DFT results

With r2SCAN ΔSCF on r2SCAN+rVV10 geometries, we obtain for a Mo atom (in Cl3Mo; bonded to 3 Cl, and to 4 Cu of the surface) of the adsorbed product of the step MoCl4* → MoCl3* + Cl* (earlier: MoCl5 dissociates at its bond to Cl) on bare Cu(111) slab (at a coverage of 1.14/nm²) (remark: its lab check passed, but had no case like this; its calibration, in a metal, may not carry over; the product may have lower forms; about the mean of a spin-split line; less sure for a transition metal in a compound) a Mo 3d5/2 BE (vs. E_F, one-point calibration to experiment) of 227.89 eV.
Calculations on C on Si's site next to a vacancy of O in alpha-quartz SiO2 in P3221 (net spin 1 μB at charge +1 and 0 μB at charge 0, in a metastable form at charge +1) with HSE06 (remark: one charge is never the lowest (negative U); such energies were too low in their lab check) yield a vertical transition energy for radiative electron capture, initial charge state +1 of 1.52 eV and a vertical optical transition energy for hole ionization at q = +1 of 6.30 eV.
Calculations on Pd substituting for one Al atom at a depth of 4.3 Å in Al/Rh-terminated RhAl(110) with r2SCAN+rVV10 on rescaled rev-vdW-DF2 geometries (remark: the same calculation in rev-vdW-DF2 missed its lab check on pure metals) yield a substitution energy E_sub (Pd on the Al site, elemental solid reference states) of 2.79 eV.
Calculations on adsorbed SiH₂Cl on tetragonal MoSi₂(112) (Si termination, 6.5 Br/nm² preadsorbed) (surface cell area 1.24 nm²) with RPBE//rev-vdW-DF2 (remark: the same calculation in rev-vdW-DF2 missed its lab check on clean surfaces; the surface itself rearranges; the layer rearranges into a higher form than its reference, and a lower one may exist; an adsorbed state may be short-lived; the layer has a lower arrangement that the search missed) yield an adsorption energy difference from the bare surface (positive if weaker) of 1.57 eV.
With r2SCAN ΔSCF, we obtain for the Sc_Si-Hᵢ complex in 4H-SiC (4H polytype, charge -2, on the Si site with 4 C at 1.88 to 1.89 Å, atom: Sc with 1 H at 1.84 Å and 4 C at 2.12 to 2.16 Å, part of the defect) (remark: such values missed their lab check, which had only other elements) a Sc 2p core-level shift with respect to Sc_Si in the -1 charge state of -0.62 eV, an initial-state Sc 2p binding-energy shift with respect to the Sc_Si defect with charge -1 of -0.63 eV and a Sc 2p XPS shift due to final-state effects (referenced to scandium substituting for silicon in the -1 charge state) of 0.01 eV.
With r2SCAN with HSE06 band edges, we obtain for a Feᵢ center in CuAu-ordered GaAlAs₂ in P4̄m2 (ordered phase of the alloy, optimal growth conditions for incorporation, Fe chemical potential 0 eV relative to its elemental reference) (remark: a lower state may be missing; an unsure finite-size correction; not checked against measurements) a defect formation energy of the +3 charge state for E_F at the valence band edge of 1.30 eV.
Calculations on the aqueous cleavage of the In-O bond of In(OH)2(H2O)-OGa(OH)2(H2O) (a cluster model of an oxide of In, Ga, Zn or Sn, such as IGZO or ITO) by H2O2 (keeping its O-O bond) (with 3 extra explicit water molecules and 1 M etchant, route where the new group first attaches to the metal) with B3LYP-D4/C-PCM (remark: this method missed its lab check; the metal has fewer neighbors than in many solids, so may react far more easily than its film; the metal may hold too few waters; ωB97M-V's barriers on metals are below measured ones; forms with a further bridge, which can be much lower, were left out) yield a free-energy increase ΔG at 25 °C between the two states identified by ωB97M-V as setting the barrier of 42.1 kJ/mol.
Calculations on Ir(EtCp)(cod) adsorbed on Ir(211) precovered with 7.7 CO per nm² (1.82 nm² cell, cod: 1,5-cyclooctadiene) with rev-vdW-DF2 (remark: this method missed its lab check on clean surfaces) yield an adsorption energy (negative values indicate binding) of -1.88 eV.
Calculations on B on Si's site with added H near the interface of Si4O5N2 on Si(001) (3.5 Å into the Si from interface 1) with HSE06 (remark: one site in one model; shallow levels aren't counted) yield a stable defect charge state q from VBM to CBM of Si of 0.00 e.
Calculations on Sr on Hf's site next to a vacancy of O in HfO2 in Pca21 (charge +1, spin 1/2, on the O site with 3 Hf at a mean 2.10 Å, about C1 symmetry, nucleus: O with 3 Hf at 2.12 to 2.16 Å and 1 Sr at 2.72 Å, 2.66 Å from the atom with the most spin) with HSE06 (remark: this charge is never the stable one; the electron may be partly the host's own) yield a ¹⁷O Fermi contact term of -5.81 MHz, a uniaxial hyperfine constant b of the oxygen-17 nucleus (A∥ = a + 2b) of -3.62 MHz, a Voronoi atomic spin population ρ of 0.019 electrons, an atomic s spin population ρ_s (PAW sphere) of 0.001 electrons and a p contribution to the site's PAW-sphere spin magnetisation of 0.018 electrons.
With PBEsol, we obtain for the band of the Si-H stretch of SiH3 bonded to O (the 2nd highest in wavenumber of 3 such; one mode per cell) at the reacting site after the step O-H* + SiH3(NiPr2) → O-SiH3* + HNiPr2 on amorphous InGaZnO₄ with 6.9 OH/nm² (cell area 1.2 nm²) (remark: one small patch, and a learned potential made the glass; the product may have lower forms) a mean length of the bonds involved in the stretch of 1.504 Å.
Calculations on N on O's site next to Ti on Hf's site in HfSiO4 in I41/amd (charge 0, spin 1/2, about Cs symmetry, nucleus: O with 1 Si at 1.64 Å, 1 Ti at 2.02 Å and 1 Hf at 2.30 Å, 2.91 Å from the atom with the most spin, mean of 2 alike) with r2SCAN on HSE06 geometries yield a ¹⁷O NQCC of -3.18 MHz and a Voronoi atomic spin population ρ of 0.017 electrons.
Calculations on the etch step (*N)2SiF2 + PF3(g) → (*N)SiF3 + *N(PF2) (PF3 breaking the Si-N back bond; once the site has reacted with 1 HF; the site also has a dative bond to *NH2) on β-Si₃N₄(0001) (NH₂: 6.0 nm⁻², NH: 6.0 nm⁻²) (1.50 nm² surface cell) with HSE06-D3(BJ)//r2SCAN+rVV10 with a ωB97M-V cluster correction (remark: not checked against measurements; other bonds change too) yield a relative energy of the product (separated reactants = 0) of 0.92 eV.
Calculations on an O vacancy near the SiO₂/strained-Si₀.₇₅Ge₀.₂₅(110) interface, strain set by Si (a-SiO₂ side, 5.1 Å from interface 1, site with 2 Si nearest neighbors) with HSE06 (remark: one site in one model) yield a net spin polarization N↑ − N↓ in charge state 0 of 0.00 μ_B and a minimum silicon–silicon separation across the vacancy in the 0 charge state of 2.39 Å.
Calculations on an O atom (bonded to 4 In; 2.99 Å from the defect) at an O vacancy with one H 2.3 Å away (charge -1; as H on metal; the missing O was bonded to 1 In and 2 Zn; the metals nearest to the vacant site are Zn at 1.5 Å, Zn at 1.6 Å, In at 1.8 Å, In at 3.0 Å and In at 3.7 Å) in amorphous In-Zn oxide (In:Zn = 5:1) with LAK on r2SCAN geometries (remark: such values missed their lab check; a learned potential made the glass; it may ionize in a larger cell; metals trap two of the electrons, and in HSE06 such forms are almost never as stable as charge +1) yield a ¹⁷O NMR quadrupolar coupling parameter C_Q of -1.06 MHz.
With PBEsol, we obtain for Ge-doped antipolar orthorhombic Pbca Hf₀.₇₅Zr₀.₂₅O₂ with 6.25% of the cation sites occupied by Ge (unstressed, disorder represented by a single Hf₂₃Zr₇Ge₂O₆₄ quasirandom cell) (remark: not checked against measurements) a min(a_pc, b_pc, c_pc) of 4.993 Å, a length of the middle pseudocubic axis of 5.039 Å and a length of the longest pseudocubic cell edge of 5.196 Å.